First-principles data

With ωB97M-V/SMD//B3LYP-D4, we obtain for the first transition state in the aqueous cleavage of the Si-P bond of Si(OH)3-PH2 (a cluster model of phosphorus-doped silicon) by HF (3 further explicit waters, etchant at 1 mol/L, associative path; at this point: Si-F forms and 2 H transfers) a Wiberg index of the scissile Si–P bond to the leaving group of 0.87, a q_IAO(central Si) of 1.64 e, a net atomic charge of the leaving P from IAO population analysis of -0.20 e and a Wiberg bond order of the Si–F bond being formed of 0.24.